DFT results

HSE predicts that Au1 In4 Ni2 in R-3m, #166 has a density of electronic states g(E) within roughly 0.2 eV on either side of the Fermi level of 0.326 states/eV per atom. r²SCAN predicts that Mn2S3 in R-3c (-1.5% biaxial strain in the (0001) plane) has a density of electronic states g(E) within roughly 0.2 eV on either side of the Fermi level of 0.433 states/eV per atom and a maximum spin magnetic moment on a single atom of 2.832 μB.